At the PBE level, Co4RuSi10 (space group I4/mmm) (biaxially strained by -1% in the (001) plane) shows a N(E) within ~0.4 eV of E_F of 0.397 states/eV per atom, a ΔE vs. the undeformed cell of 1.316 meV atom⁻¹ and a half-trace of the in-plane stress tensor (compression negative) of -1.539 GPa.